First-principles data

| Crystal | Symmetry | System | Method | Adsorption energy of OH by HSE06+D4 [eV] |
|---|---|---|---|---|
| BiSb2O6(100) slab | C2/c | slab: large | the study of adsorption in HSE06+D4 (starting from r2SCAN's structures) | 1.77 |
| M'-yttrium tantalate(010) slab | - | slab: large | the study of adsorption in HSE06+D4 (starting from r2SCAN's structures) | 2.00 |
| ZnGeMoO6(010) slab | Pbcn | slab: large | the study of adsorption in HSE06+D4 (starting from r2SCAN's structures) | 2.41 |
| potassium niobium molybdenum oxide (KNb3Mo2O14) | R-3m | (0001) face, slab: large | the study of adsorption in HSE06+D4 (starting from r2SCAN's structures) | 2.45 |
| chromium molybdate (Cr2Mo3O12) | Pbcn | (100) face, slab: large | the study of adsorption in HSE06+D4 (starting from r2SCAN's structures) | 1.06 |
| ilmenite-type NiMnO3(0001) slab | - | slab: large | the study of adsorption in HSE06+D4 (starting from r2SCAN's structures) | 1.27 |
| copper metavanadate (CuV2O6) | Pbcn | (310) face, slab: large | the study of adsorption in HSE06+D4 (starting from r2SCAN's structures) | 1.95 |
| lanthanum tungsten oxide (La6WO12) | R-3 | (0001) face, slab: large | the study of adsorption in HSE06+D4 (starting from r2SCAN's structures) | 1.20 |
| MgNiHfTi3O10(011) slab | P2/m | slab: large | the study of adsorption in HSE06+D4 (starting from r2SCAN's structures) | 1.28 |
| MgNiZrTi3O10(011) slab | P2/m | slab: large | the study of adsorption in HSE06+D4 (starting from r2SCAN's structures) | 1.32 |
| monoclinic GaAlO3(100) slab | - | - | the study of adsorption in HSE06+D4 (starting from r2SCAN's structures) | 2.14 |
| paratellurite (tellurium dioxide) | - | (101) face, slab: large | the study of adsorption in HSE06+D4 (starting from r2SCAN's structures) | 1.61 |
| double perovskite La2MgMnO6(11-2) slab | - | slab: large | the study of adsorption in HSE06+D4 (starting from r2SCAN's structures) | 1.05 |
| alpha-aluminum oxide(0001) slab | R-3c | slab: large | the study of adsorption in HSE06+D4 (starting from r2SCAN's structures) | 1.31 |